## LaGa2 (10-11) on a SiB3 (010) substrate
r2SCAN+rVV10 with HSE06 band edges results
remark: this method failed a lab check: a barrier's change between two metals on one substrate
n-type Schottky barrier height: 0.75 eV
p-type Schottky barrier height: 1.44 eV